monoclinic francium silver copper selenide FrAg2CuSe2 in #12 by DFT-r2SCAN => K_0 15 GPa
monoclinic iron palladium telluride Fe3PdTe8 in #12 by MACE-MPA-0 (machine-learned potential) => K_0 35 GPa
orthorhombic Ga6N3P2As in #25 by MACE-MPA-0 (machine-learned potential) => K_0 81 GPa
trigonal strontium lead telluride SrPb2Te3 in #164 by DFT (LDA) => K_0 46 GPa